ZrTiN2 (P4mm), neutral Zr-on-Ti antisite (site 3 of 3), 48-atom cell, from the pure elements | GGA-PBEsol | defect formation energy -0.18 eV
tetragonal ordered Ge0.125Si0.875 (P-4m2, No. 115), neutral point defect V(Ge), 64-atom simulation cell, Ge-rich chemical potentials | MACE-MPA-0 (machine-learned potential) | defect formation energy 2.47 eV